Compound  Symmetry  Theory  Remark  ΔH_mix relative to Pb₂CdS₃ (Immm) and Pb₂CdSe₃ (Immm) [meV atom⁻¹]
Pb4Cd2Se3S3  C2  HISS  doubtful: it includes the strain energy of another functional's geometry  6.608